Calculated properties

r²SCAN run on LaTaGe3 (space group #194) finished: atomic volume = 20.7 Å3/atom
r²SCAN run on Sr2ZnRhO6 (space group #225) finished: atomic volume = 12.2 Å3/atom
r²SCAN run on IrZn3 (space group #59) finished: atomic volume = 13.7 Å3/atom
r2SCAN+rVV10 run on Tl3Mg2SnCl9 (space group #164) finished: atomic volume = 27.0 Å3/atom
r²SCAN run on MnFeCoSb (space group #216) finished: atomic volume = 13.1 Å3/atom
r2SCAN+U run on BaFe2CmO5 (space group #123) finished: atomic volume = 13.2 Å3/atom
r²SCAN run on Cs3Ir2O6 (space group R-3) finished: atomic volume = 19.8 Å3/atom
r²SCAN run on Cs3AuF6 (space group #128) finished: atomic volume = 22.5 Å3/atom
r²SCAN run on YAgAu4 (space group #191) finished: atomic volume = 19.7 Å3/atom
r²SCAN run on L11 PtCu finished: atomic volume = 13.6 Å3/atom
r²SCAN run on V2W5 (space group C2/m) finished: atomic volume = 15.1 Å3/atom
r2SCAN+rVV10 run on La6SnSb5 (space group #12) finished: atomic volume = 34.8 Å3/atom
r²SCAN run on Y7In3C2 (space group #65) finished: atomic volume = 24.3 Å3/atom
r²SCAN run on Mg2Ti3VS8 (space group #8) finished: atomic volume = 19.6 Å3/atom
r²SCAN run on Cs2PaMo3O12 (space group #166) finished: atomic volume = 16.4 Å3/atom
r²SCAN run on Zr2P (space group #62) finished: atomic volume = 18.8 Å3/atom